Calculated properties

1. BeAl2C2 (space group Pnma), compare: mixture: RPBE band gap in RPBE 0.44 eV
2. TlBCl4 (space group P-1, #2), compare: structure: RPBE band gap in RPBE 2.86 eV
3. scheelite-type sodium periodate (space group I41/a, #88), compare: mixture: RPBE band gap in RPBE 2.09 eV
4. Cs4MnS4 (space group P-1), compare: mixture: RPBE band gap in RPBE 1.51 eV
5. KFe4Se4 (space group Amm2, #38), compare: mixture: RPBE band gap in RPBE 0.23 eV
6. Tm2In (space group P63/mmc, #194), compare: mixture: RPBE (remark: 4f levels left out) band gap in RPBE 0.00 eV
7. TaRhP (space group Pnma, #62), compare: mixture: RPBE band gap in RPBE 0.00 eV [experimental value: band gap = 0 eV (C37 (Co2Si type), a metal, no gap)]
8. Os2TiGa (space group Fm-3m), compare: mixture: RPBE band gap in RPBE 0.00 eV
9. dehydroxylated pyrophyllite (Al2Si4O11) (space group P-1, #2), compare: mixture: RPBE band gap in RPBE 4.27 eV
10. sodium chromate (Na2CrO4) (space group Fd-3m, #227), compare: structure: RPBE band gap in RPBE 2.65 eV
11. molybdenum monoboride (MoB) (space group I41/amd, #141), compare: elements: RPBE band gap in RPBE 0.00 eV [experimental value: band gap = 0 eV (α, metallic, no gap)]
12. hexagonal cesium nickel fluoride, compare: structure: RPBE band gap in RPBE 1.69 eV